We ran r2SCAN+D3(BJ) on the Ti(Ga)^0 defect in AlGaTi (space group I41/amd, #141) (calculated in a cell of 24 atoms) and found that its DOS near E_F (about ±0.4 eV) is 0.476 states/eV per atom.
When HfLaGe3(11-20) (space group P63/mmc, #194) (film thickness 12.8 Å) is calculated with HSE06, the calculated E_g is 0.00 eV.